1. magnesium aluminum vanadium oxide (MgAl4VO8) (space group No. 160): r²SCAN+U shifted to the HSE06 gap computed onset above band gap 2.65 eV, onset of direct absorption at 10 per μm 7.26 eV, direct absorption at 589 nm 0.00 per μm, efficiency of an ideal solar cell 0.5 μm thick by direct absorption 1.1 %
2. sodium tantalum nitride (NaTaN2) (space group No. 166): r²SCAN shifted to the HSE06 gap computed onset above band gap 0.67 eV, onset of direct absorption at 10 per μm 2.97 eV, direct absorption at 589 nm 0.00 per μm, efficiency of an ideal solar cell 0.5 μm thick by direct absorption 4.1 %
3. PbCu2SiS4 (space group No. 154): r²SCAN shifted to the HSE06 gap + spin-orbit coupling computed onset above band gap 0.40 eV, onset of direct absorption at 10 per μm 2.52 eV, direct absorption at 589 nm 3.1 per μm, efficiency of an ideal solar cell 0.5 μm thick by direct absorption 20.1 %
4. LiCePO (space group No. 129): r²SCAN shifted to the HSE06 gap computed onset above band gap 0.01 eV, onset of direct absorption at 10 per μm 1.08 eV, direct absorption at 589 nm 71 per μm, efficiency of an ideal solar cell 0.5 μm thick by direct absorption 15.7 %
5. aluminum telluride (Al2Te3) (space group No. 9): r²SCAN+rVV10 shifted to the HSE06 gap computed onset above band gap 0.26 eV, onset of direct absorption at 10 per μm 3.15 eV, direct absorption at 589 nm 0.00 per μm, efficiency of an ideal solar cell 0.5 μm thick by direct absorption 14.1 %
6. GdHoCu2O2S2 (space group No. 99): r²SCAN shifted to the HSE06 gap (remark: 4f levels left out) computed onset above band gap 0.05 eV, onset of direct absorption at 10 per μm 3.43 eV, direct absorption at 589 nm 0.00 per μm, efficiency of an ideal solar cell 0.5 μm thick by direct absorption 7.5 %
7. CsRbSiTe2Se (space group No. 12): r²SCAN+rVV10 shifted to the HSE06 gap computed onset above band gap 0.40 eV, onset of direct absorption at 10 per μm 3.37 eV, direct absorption at 589 nm 0.00 per μm, efficiency of an ideal solar cell 0.5 μm thick by direct absorption 6.5 %
8. potassium lanthanum plutonium oxide (K2LaPuO4) (space group No. 10): r²SCAN shifted to the HSE06 gap computed onset above band gap 0.29 eV, onset of direct absorption at 10 per μm 3.69 eV, direct absorption at 589 nm 0.00 per μm, efficiency of an ideal solar cell 0.5 μm thick by direct absorption 6.0 %
9. Ba8RhAs3Cl4 (space group R-3m): r²SCAN+rVV10 shifted to the HSE06 gap computed onset above band gap 0.17 eV, onset of direct absorption at 10 per μm 2.13 eV, direct absorption at 589 nm 6.6 per μm, efficiency of an ideal solar cell 0.5 μm thick by direct absorption 20.6 %
10. UAsSe4 (space group No. 10): r²SCAN+rVV10 shifted to the HSE06 gap computed onset above band gap 0.25 eV, onset of direct absorption at 10 per μm 2.31 eV, direct absorption at 589 nm 5.2 per μm, efficiency of an ideal solar cell 0.5 μm thick by direct absorption 23.1 %
11. silver cadmium chloride (Ag3Cd2Cl8) (space group No. 12): r²SCAN+rVV10 shifted to the HSE06 gap computed onset above band gap 0.04 eV, onset of direct absorption at 10 per μm 0.72 eV, direct absorption at 589 nm 8.4 per μm, efficiency of an ideal solar cell 0.5 μm thick by direct absorption 19.9 %
12. rubidium strontium titanium chloride (RbSrTiCl6) (space group No. 9): r²SCAN+U+rVV10 shifted to the HSE06 gap computed onset above band gap 0.14 eV, onset of direct absorption at 10 per μm 4.71 eV, direct absorption at 589 nm 0.00 per μm, efficiency of an ideal solar cell 0.5 μm thick by direct absorption 2.4 %